DFT results

At the r²SCAN+rVV10 level, the reaction Si-O + HF → Si-F + H-O of one molecule with one Si-O bond in carbon-doped oxide (SiCOH) with two CH3 for every three Si (amorphous Si₂₇C₁₈O₄₅H₅₄ model) (cleavage of one 1.64 Å bond chosen for a low-lying product, between an attacked Si bonded to 3 O and 1 C and a leaving O bridging 2 Si at an angle of 134°) (remark: not checked against measurements; the glass is a bond-switching model) shows an energy of the pre-reaction complex relative to the gas-phase molecule and the bare glass of -0.40 eV.
According to r²SCAN+rVV10//rev-vdW-DF2, the reaction CHCHCHCHCC* → CCHCHCHCC* + H* on Cu(111) (remark: the same calculation in rev-vdW-DF2 missed its lab check) has an energy barrier for the surface reaction from the adsorbed initial state of 0.84 eV.